We ran hybrid DFT (HSE06) on Bi-site Sn in Bi2PdZr6 (P31m) (1 out of 6) and found that its density of electronic states g(E) within roughly 0.4 eV on either side of the Fermi level is 0.538 states/eV per atom.
When neutral Te on the Ga site (next to 3 Se and 1 Te) in Ga2Se2Te (Cc) (40-atom cell, chemical potentials of the pure elements) is calculated with DFT (LDA) (remark: doubtful: it includes the strain energy of another functional's geometry), the formation enthalpy is 2.43 eV.
When Ca-site Bi in CaCsHF2 (P4/mmm) (1 out of 6) is calculated with r2SCAN+rVV10, the theoretical largest eigenvalue gap in the neighborhood of the Fermi level is 1.593 eV and the theoretical HOMO-LUMO energy gap ΔEHL is 1.077 eV.
We ran DFT (PBEsol) on NaPoSe2 (I4_1/amd) and found that its density of electronic states g(E) within roughly 0.2 eV on either side of the Fermi level is 0.224 states/eV per atom.